Simulation summary

In vacancy plus 3 extra H atoms near the interface between (001)-oriented bixbyite In2O3 and an amorphous Al2O3 overlayer, 3.7 Å inside the bixbyite In2O3 layer, measured from interface 1 / DFT-HSE06 (remark: one site in one model; not checked against measurements) / binding energy (positive if bound) relative to 3 separate atoms of interstitial H 7.3 Å into the bixbyite In2O3 (Fermi level at the VBM of bixbyite In2O3): -0.66 eV / binding energy (positive if bound) relative to 3 separate atoms of interstitial H 7.3 Å into the bixbyite In2O3 (Fermi level at mid-gap of bixbyite In2O3): 3.55 eV / binding energy (positive if bound) relative to 3 separate atoms of interstitial H 7.3 Å into the bixbyite In2O3 (Fermi level at the CBM of bixbyite In2O3): 5.11 eV